Calculated properties

HSE06 predicts that RbB4CN3 (space group P-62m) has a calculated min. direct gap of 1.58 eV and a calculated band gap with SOC of 1.49 eV.
r2SCAN+rVV10 gives BaAc2SbTe2 (space group P-3m1) a G of 25 GPa and a Young modulus of 65 GPa.
a learned potential, on a structure that the potential relaxed and DFT didn't gives WNi₃P₁₂ (space group R-3) a volume after relaxation with a machine-learning interatomic potential instead of DFT of 15.47 Å3/atom, a formation energy from a machine-learning potential on its own relaxed structure without DFT relaxation of -0.230 eV per atom and a ML-potential decomposition energy (negative if stable, structure relaxed by the potential and not by DFT) of 116 meV per atom.
the study of adsorption in HSE06+D4 (starting from r2SCAN's structures) gives a (110)-oriented surface of InGa₇O₁₂ (space group P-1) a HSE06-D4 adsorption energy of OH of 2.32 eV.
r²SCAN gives a (100)-oriented surface of FeGa₅ (space group I4/mcm) a WF of 4.24 eV.
r²SCAN predicts that SrLaAgHgO4 (space group P2/m) has a crystallographic density D_x of 6.30 g/cm^3, an energy above the convex hull of competing phases of 18 meV per atom and a cohesive energy (E_coh) of 4.66 eV per atom.
r2SCAN+rVV10 gives HfTa₅O₈(PO₄)₂(P₂O₇)F₃ (space group P-1) a crystallographic density D_x of 5.21 g/cm^3, an energy above the convex hull of competing phases of 61 meV per atom and a cohesive energy (E_coh) of 6.59 eV per atom.
r²SCAN gives a (10-11)-oriented surface of Zn₂Ga₂O₅ (space group R3m) a surface formation energy of 1.24 J m⁻².
HSE06 predicts that CdF₂·2H₂O (space group I-4m2) has a calculated energy gap of 5.62 eV.
HSE06 predicts that Ba₄Sr₃O₂(O₂)₅ (space group C2/m) has a magnetic moment of 0.00 μ_B/atom.
r²SCAN predicts that a (310)-oriented surface of zirconium monosilicide (ZrSi) (space group Pnma) has a WF of 4.08 eV.
r2SCAN+rVV10 gives ScSiTe3 (space group P-1) a cell volume per atom of 31.1 Å3/atom.
r2SCAN+rVV10 gives Tm2OS2 (space group P21/c) (remark: 4f moments left out) a magnetic moment of 0.00 μ_B/atom.
HSE06 gives Li₂Sn₃O₇ (space group P-1) a calculated energy gap of 3.97 eV.
r²SCAN predicts that Ti₇WC₈ (space group Fm-3m) has a crystallographic density D_x of 6.31 g/cm^3, an energy above the convex hull of competing phases of -3 meV per atom, a cohesive energy (E_coh) of 7.25 eV per atom and a Fermi-level density of states of 0.23 per eV per atom.
r²SCAN gives RhV₂₆N₂₇ (space group P-6m2) a crystallographic density D_x of 6.49 g/cm^3, an energy above the convex hull of competing phases of 39 meV per atom, a cohesive energy (E_coh) of 6.00 eV per atom and a Fermi-level density of states of 0.13 per eV per atom.
r2SCAN+rVV10 predicts that beryllium chloride (BeCl₂) (space group R3m) has a calculated energy gap of 4.20 eV.
r2SCAN+rVV10 predicts that the (110) surface of half-Heusler TiNiGe (space group F-43m) (no spin) has a surface formation energy of 2.64 J m⁻².
r2SCAN, against HSE06's band edges predicts that interstitial F in BeGaAlO4 (space group Pnma) has an acceptor level above the VBM of 3.39 eV and a trap depth of the deepest defect level, relative to the nearest band edge of 3.12 eV.
r2SCAN+rVV10 gives Zn₂Be₄SeS₅ (space group Cm) an incompressibility of 90 GPa.
HSE06 predicts that TeSeO₅ (space group P-1) has a calculated energy gap of 3.17 eV.
r2SCAN, against HSE06's band edges predicts that interstitial Ar in Sr2YNbO6 (space group P21/c) has a donor ionization energy ΔE_D from the conduction band edge of 2.94 eV and a trap depth of the deepest defect level, relative to the nearest band edge of 1.95 eV.
r2SCAN+U predicts that Mg3RuW4O16 (space group P2/c) has a magnetic moment of 0.00 μ_B/atom.
r²SCAN predicts that a Heᵢ center in Ga₃AlN₄ (space group Pmn2₁) has an E_bind (single He interstitial) of -1.87 eV, a ΔV_rel(He_i) of 3.1 Å³ and a change in the cell's net magnetic moment due to a single helium interstitial of 0.00 Bohr magnetons.
RPA, on RPBE's structures gives a (100)-oriented surface of Mg₂HfTiPd₄Cd₂ (space group C2/m) (sites: 2) an E_ads(H) from the RPA of -0.22 eV.
r2SCAN+rVV10, against HSE06's band edges gives a Hᵢ center in PbGa₃Te₃I₂ (space group P3m1) a donor ionization energy ΔE_D from the conduction band edge of 0.73 eV, an acceptor level above the VBM of 0.33 eV, a trap depth of the deepest defect level, relative to the nearest band edge of 0.33 eV and an E_f(H_i⁺, E_F = E_VBM) of 1.26 eV.
r2SCAN+rVV10 gives AgHf₃S₆ (space group P-31m) a calculated energy gap of 0.00 eV.
r²SCAN predicts that TiSnO₄ (space group Cmmm) has a magnetic moment of 0.00 μ_B/atom.
r²SCAN gives FeCoPt₇ (space group P312) a heat of formation of -0.17 eV per atom.
HSE06 predicts that Al2F7 (space group R3m) has a calculated min. direct gap of 6.96 eV.
r²SCAN predicts that InAl₂P₃ (space group Cc) has a heat of formation of -0.62 eV per atom.
r²SCAN predicts that W₃Ga (space group P4/nmm) has an incompressibility of 251 GPa.